{"formula": "rhombohedral magnesium zinc selenide (Mg₅ZnSe₆)", "sg": "R3", "xc": "HSE06@PBE", "computed band gap [eV]": 3.19}
{"formula": "half-Heusler PdSbSc", "xc": "r²SCAN", "volume [Å³ per atom]": 21.3}